Simulation summary

Calculations on monoclinic niobium dioxide [C2/m] (under biaxial strain of +2.4% in the (100) plane) with r²SCAN yield a density of states N(E) averaged over approximately E_F ± 0.4 eV of 0.255 states/eV per atom, a strain energy per atom of 10.83 meV atom⁻¹ and an average in-plane stress (tensile positive) of 5.397 GPa.
Calculations on orthorhombic Nb7HfC2N6 [Pmm2] (under biaxial strain of -1.2% in the (100) plane) with GGA-PBE yield a density of states N(E) averaged over approximately E_F ± 0.4 eV of 0.435 states/eV per atom, a strain energy per atom of 7.628 meV atom⁻¹ and an average in-plane stress (tensile positive) of -9.057 GPa.
Calculations on hexagonal In9Co2K [P6/mmm] (under biaxial strain of -1.5% in the (10-10) plane) with r²SCAN yield a density of states N(E) averaged over approximately E_F ± 0.4 eV of 0.288 states/eV per atom, a strain energy per atom of 3.637 meV atom⁻¹ and an average in-plane stress (tensile positive) of -1.719 GPa.
Calculations on hexagonal MoHfN2 [P-6] (under uniaxial strain of +3% in the [0001] direction) with GGA-PBEsol yield a density of states N(E) averaged over approximately E_F ± 0.4 eV of 0.208 states/eV per atom, a strain energy per atom of 16.08 meV atom⁻¹ and a uniaxial stress (tension positive) of 14.83 GPa.
Calculations on hexagonal ReMo2WSe8 [P-6m2] with GGA-PBE yield a density of states N(E) averaged over approximately E_F ± 0.4 eV of 0.258 states/eV per atom.
With LDA, we obtain for monoclinic ZrGe2SiSe8 [C2/m] a density of states N(E) averaged over approximately E_F ± 0.4 eV of 0.356 states/eV per atom.
Calculations on mu-Co6Nb7 (under uniaxial strain of +1% in the [0001] direction) with GGA-PBE yield a density of states N(E) averaged over approximately E_F ± 0.4 eV of 1.077 states/eV per atom.
Calculations on ScB7N8 [P-6m2] with r²SCAN+rVV10 yield a density of states N(E) averaged over approximately E_F ± 0.4 eV of 0.086 states/eV per atom.
Calculations on trigonal MoZrN2 [P3m1] (shear strain of +2.25% between the [0001] and [1-100] directions) with LDA yield a density of states N(E) averaged over approximately E_F ± 0.4 eV of 0.425 states/eV per atom.
Calculations on CoAl [R-3m] (R-3m order) with LDA yield a density of states N(E) averaged over approximately E_F ± 0.4 eV of 0.917 states/eV per atom, a spin polarisation in the vicinity of the Fermi level of -46.31 % and a maximum atom-resolved spin moment of 0.819 μ_B.
With PBE+D3(BJ), we obtain for monoclinic ordered GeS1.5Te0.25Se0.25 [Pm] a density of states N(E) averaged over approximately E_F ± 0.4 eV of 0.216 states/eV per atom.
Calculations on monoclinic TiNbSi4 [C2/m] (under biaxial strain of +1.5% in the (001) plane) with r²SCAN yield a density of states N(E) averaged over approximately E_F ± 0.4 eV of 0.391 states/eV per atom, a strain energy per atom of 4.837 meV atom⁻¹ and an average in-plane stress (tensile positive) of 3.586 GPa.
With rev-vdW-DF2, we obtain for trigonal ordered HgGaS0.25Se1.75 [P3m1] (at 2 GPa) a density of states N(E) averaged over approximately E_F ± 0.4 eV of 0.470 states/eV per atom.
Calculations on cubic Co7Zr4Ge6 [Im-3m] with r²SCAN yield a density of states N(E) averaged over approximately E_F ± 0.4 eV of 0.436 states/eV per atom.
With GGA-PBE, we obtain for Co2SiO4 [Fd-3m] (+1% biaxial strain in the (001) plane) a density of states N(E) averaged over approximately E_F ± 0.4 eV of 0.602 states/eV per atom, a spin polarisation in the vicinity of the Fermi level of -98.05 %, a maximum atom-resolved spin moment of 2.594 μ_B, a strain energy per atom of 1.717 meV atom⁻¹ and an average in-plane stress (tensile positive) of 2.955 GPa. Experimentally, unstrained Co2SiO4 (Pnma) has an ordered moment of 3.9 μB (for Co, 4.2 K, Co1 (4a) site, neutron diffraction).
With GGA-PBE, we obtain for tetragonal Fe2CaSe4 [I41/amd] a density of states N(E) averaged over approximately E_F ± 0.4 eV of 0.818 states/eV per atom and a maximum atom-resolved spin moment of 1.532 μ_B.
With WC, we obtain for monoclinic Nb2TaN3 [C2/m] a density of states N(E) averaged over approximately E_F ± 0.4 eV of 0.384 states/eV per atom.
Calculations on hexagonal SnW3S8 [P-6m2] with LDA yield a density of states N(E) averaged over approximately E_F ± 0.4 eV of 0.096 states/eV per atom.
Calculations on trigonal NbSiC2 [P3m1] (under uniaxial strain of +0.75% in the [1-100] direction) with AM05 yield a density of states N(E) averaged over approximately E_F ± 0.4 eV of 0.409 states/eV per atom.
With r²SCAN, we obtain for trigonal Mo2W2TaC5 [P3m1] (P3m1-ordered, unlike-pair fraction 20%) a density of states N(E) averaged over approximately E_F ± 0.4 eV of 0.275 states/eV per atom.
With GGA-PBE, we obtain for orthorhombic Co2VTiSi2 [Pmn21] (under biaxial strain of +1.5% in the (001) plane, other dimensions fixed) a density of states N(E) averaged over approximately E_F ± 0.4 eV of 0.836 states/eV per atom, a strain energy per atom of 7.549 meV atom⁻¹ and an average in-plane stress (tensile positive) of 6.142 GPa.
With GGA-PBE, we obtain for monoclinic Al6Ni5Pd [C2/m] (under biaxial strain of -1.5% in the (010) plane) a density of states N(E) averaged over approximately E_F ± 0.4 eV of 0.410 states/eV per atom.
With LDA (VWN), we obtain for hexagonal AlRu3YSi [P63/mmc] a density of states N(E) averaged over approximately E_F ± 0.4 eV of 0.977 states/eV per atom.
With GGA-PBE, we obtain for orthorhombic GeWO5 [Pmma] (remark: doubtful) a density of states N(E) averaged over approximately E_F ± 0.4 eV of 0.173 states/eV per atom.